Calculated properties

PBEsol+U gives orthorhombic TiRuNb2O8 (C222) (remark: doubtful: it includes the strain energy of another functional's geometry) an enthalpy of mixing ΔH_mix from the I-4m2 end members TiNbO4 and RuNbO4 of -27.33 meV/atom.